the reaction N2* → 2 N* on Mo(110) precovered with 7.1 NH per nm², 1.12 nm² cell by rev-vdW-DF2 (remark: not checked against measurements; the layer has a lower arrangement that the search missed; the search may have missed a lower arrangement of the layer) => energy change of the surface reaction, each species adsorbed on its own -2.19 eV
bare Ru(0001), reaction HfCpCl3 → Hf(C5H5)Cl2* + Cl* (HfCpCl3 = trichloro(cyclopentadienyl)hafnium) at a full inhibitor layer of aniline (bound by aniline → C6H6N* + ½ H2; 1.9 per nm²), 1.57 nm² cell by optB88-vdW//r²SCAN+rVV10 (remark: not checked against measurements; the inhibitors move aside, over an unknown barrier) => reaction energy to the adsorbed products, relative to the separated reactants -1.25 eV